Calculated properties

According to DFT-r2SCAN, Li2Fe2Os2O9 (No. 165) has a largest atomic moment of 3.66 μB and a magnetisation of 0.00 T.
According to DFT-r2SCAN, alpha-Co3Sn2 (remark: the magnetic order is undecided) has a largest atomic moment of 1.64 μB, a magnetisation of 0.64 T, a size of the spin polarisation at Fermi level of 52 % and a lead of parallel spins over the best other order of 3 meV per magnetic atom.
According to r2SCANh, FeMo3O6 (No. 7) has a largest atomic moment of 3.72 μB and a magnetisation of 0.21 T.
According to DFT-r2SCAN, FeCo2Pd2Pt (No. 38) has a largest atomic moment of 3.31 μB, a magnetisation of 1.16 T, a size of the spin polarisation at Fermi level of 41 % and a lead of parallel spins over the best other order of 114 meV per magnetic atom.
According to DFT-r2SCAN, Ti3CrC4 (No. 139) has a largest atomic moment of 1.75 μB, a magnetisation of 0.00 T, a size of the spin polarisation at Fermi level of 0.00 % and a lead of parallel spins over the best other order of -75 meV per magnetic atom.
At the DFT-r2SCAN level, NiPd11Tl4H3 (No. 123) shows a largest atomic moment of 0.71 μB, a magnetisation of 0.00 T, a size of the spin polarisation at Fermi level of 0.00 % and a lead of parallel spins over the best other order of -8 meV per magnetic atom.
At the DFT-r2SCAN level, MnRhGe (No. 194) shows a largest atomic moment of 3.91 μB, a magnetisation of 1.08 T, a size of the spin polarisation at Fermi level of 9 % and a lead of parallel spins over the best other order of 42 meV per magnetic atom.
According to DFT-PBEsol, Mn3Ga3C (No. 57) has a largest atomic moment of 1.79 μB, a magnetisation of 0.01 T and a size of the spin polarisation at Fermi level of 70 %.
At the DFT-r2SCAN level, VMo2Cr (No. 129) shows a largest atomic moment of 2.41 μB, a magnetisation of 0.00 T, a size of the spin polarisation at Fermi level of 0.00 % and a lead of parallel spins over the best other order of -126 meV per magnetic atom.
According to r2SCAN+U, SnV2O5 (No. 15) has a largest atomic moment of 1.46 μB, a magnetisation of 0.00 T and a lead of parallel spins over the best other order of -30 meV per magnetic atom.
At the r2SCAN+U level, Cr2WO6 (No. 150) shows a largest atomic moment of 2.48 μB, a magnetisation of 0.75 T and a lead of parallel spins over the best other order of 7 meV per magnetic atom. In the lab, Cr2WO6 (P42/mnm) shows an ordered moment of 2.14 μB (for Cr, 4.2 K).
At the DFT-r2SCAN level, Mg2Co (No. 225) shows a largest atomic moment of 1.88 μB, a magnetisation of 0.00 T, a size of the spin polarisation at Fermi level of 0.00 % and a lead of parallel spins over the best other order of -15 meV per magnetic atom.
According to r2SCAN+rVV10, Tl2OsCOBr2F3 (No. 14) has a largest atomic moment of 0.43 μB, a magnetisation of 0.00 T and a lead of parallel spins over the best other order of -1 meV per magnetic atom.
At the DFT-r2SCAN level, ScFeAl (Imma) shows a largest atomic moment of 2.45 μB, a magnetisation of 0.39 T, a size of the spin polarisation at Fermi level of 31 % and a lead of parallel spins over the best other order of 33 meV per magnetic atom.
According to r2SCAN+U, Mg2CoO4 (No. 74) has a largest atomic moment of 0.99 μB, a magnetisation of 0.00 T and a lead of parallel spins over the best other order of -6 meV per magnetic atom.
At the DFT-r2SCAN level, MnFeN (No. 31) shows a largest atomic moment of 3.05 μB, a magnetisation of 0.00 T, a size of the spin polarisation at Fermi level of 0.00 % and a lead of parallel spins over the best other order of -147 meV per magnetic atom.